{"compound": "TlAt", "space_group": "Fm-3m, cubic", "system": "neutral point defect Tl_At, periodic cell with 32 atoms", "method": "r²SCAN", "remark": "doubtful", "largest on-site spin moment [μB]": 0.566}
{"compound": "double perovskite RuNiLa2O6", "system": "(010) surface plane, film 11.3 angstroms in thickness", "method": "r2SCAN+rVV10", "largest on-site spin moment [μB]": 1.638}